a free-standing (101) film of 8 cation layers cut from tetragonal (P42/nmc) Hf0.5Zr0.5O2, indexed on a 3.6 × 3.6 × 5.2 Å cell, Hf and Zr in alternate planes, with 4 × (O replaced by 2 F) on each face per 45 Å² cell / one-shot HSE06 on r2SCAN+rVV10 orbitals and geometries (remark: not checked against measurements; it may have no barrier to the lower form; only metastable; the k-mesh can miss a band edge) / depth of the bulk conduction band minimum below the higher of the two surface vacuum levels: 3.00 eV / bulk-based EA of the surface with the lower E_vac: 2.90 eV